Computed values

Formula & Symmetry & System & Theory & Remark & ²⁹Si isotropic hyperfine coupling constant [MHz] & ²⁹Si dipolar hyperfine coupling T (A∥ = a_iso + 2T) [MHz] \\
\hline
diamond cubic Si & Fd-3m & Te on Si's site next to Zn on Si's site, charge +1, spin 1/2, about Cs symmetry, nucleus: Si with 1 Zn at 2.32 Å and 3 Si at 2.34 Å, 4.04 Å from the atom with the most spin & r2SCAN on HSE06 geometries & probably depends on the cell's size; rough, as it's sensitive to the k-mesh; the isotropic part lacks core polarization & 5.94 & -1.31 \\
4H-carborundum & - & osmium-for-silicon substitution (Os_Si), 4H polytype, charge -1, spin 1/2, on the hexagonal site of Si, about Cs symmetry, nucleus: Si with 4 C at 1.87 to 1.90 Å, 3.09 Å from the atom with the most spin & r2SCAN on HSE06 geometries & the isotropic part lacks core polarization & -25.9 & -1.58 \\